Computed values

| Compound | Space group | Case | Method | Computed VBM–CBM gap [eV] |
|---|---|---|---|---|
| PtSn₂HfS₈ | C2/m | - | HSE12s | 1.60 |
| CoLaAs | I4₁md | - | OFR2 | 0.00 |
| Ir₃Cr | Pm-3m | uniaxial strain ε = -0.75% along [111] | PBEsol+DMFT | 0.00 |
| InB₂NSb₂ | P3m1 | cell parameters taken from GaB₂NSb₂ | rMS-RPBEl | 0.00 |